Simulation summary

formula & symmetry & functional & transverse speed of sound in a polycrystal [km/s] & elastic Debye temperature [K] \\
\hline
Na$_{2}$PbCl$_{4}$ & Cmmm & PBEsol & 1.557 & 171.5 \\
TlMgGaI$_{2}$Br$_{4}$ & C2 & PBEsol & 1.182 & 122.7 \\
Zr$_{2}$Nb$_{2}$SnGe & Cmcm & PBEsol & 2.622 & 325.7 \\
Zr$_{4}$P$_{3}$N & Pm$\bar{3}$m & PBEsol & 3.783 & 492.3 \\